Simulation summary

- CsRb2Na3Bi2 in R-3m: r²SCAN cell volume per atom 45.6 Å³/atom
- Au₂PtBa₃P₃ in R32, rhombohedral: PET-OMat-S (machine-learned potential) formation energy -0.93 eV per atom
- AgNi₃Mn₂ in P4/mmm, tetragonal: PBEsol cell volume per atom 12.3 Å³/atom
- AlGaSrS₄ in P4/nbm, tetragonal: r²SCAN formation energy -1.55 eV per atom
- Zn₂Cd₂S₃Te in R3m, rhombohedral, (0001) biaxial strain, ε = -3%: Stillinger-Weber (force field) (remark: without LO-TO splitting) highest optical phonon frequency at Γ 453 cm-1
- Ba2N2Te in C2/m: r²SCAN formation energy -1.16 eV per atom
- AlZn₃Sr in I4mm, tetragonal: optPBE-vdW mean density of states in a window of roughly ±0.2 eV centred on EF 0.489 states/eV per atom
- PdNbGe in P6₃mc, hexagonal, fixed HfPdGe cell: r²SCAN ρ0λ along c 11.97 10⁻¹⁶ Ω m²